{"compound": "MgGeTeO₆", "space_group": "No. 163", "method": "r²SCAN", "shear modulus [GPa]": 79, "Young's modulus [GPa]": 199}
{"compound": "Mn₄OF₆", "space_group": "No. 137", "method": "r2SCAN+U", "shear modulus [GPa]": 40, "Young's modulus [GPa]": 108}
{"compound": "barium aluminum borate difluoride", "space_group": "No. 190", "method": "r²SCAN", "shear modulus [GPa]": 43, "Young's modulus [GPa]": 109}
{"compound": "CrYB₄", "space_group": "No. 55", "method": "r2SCAN+rVV10", "shear modulus [GPa]": 214, "Young's modulus [GPa]": 478}
{"compound": "disodium metasilicate", "space_group": "No. 36", "method": "r²SCAN", "shear modulus [GPa]": 38, "Young's modulus [GPa]": 95}
{"compound": "Mg₃Se₂S", "space_group": "No. 9", "method": "r2SCAN+rVV10", "shear modulus [GPa]": 18, "Young's modulus [GPa]": 49}
{"compound": "Fe3Co2", "space_group": "R-3m", "method": "r²SCAN", "shear modulus [GPa]": 108, "Young's modulus [GPa]": 272}
{"compound": "Mn₅GeB₂", "space_group": "No. 140", "method": "r²SCAN", "shear modulus [GPa]": 111, "Young's modulus [GPa]": 257}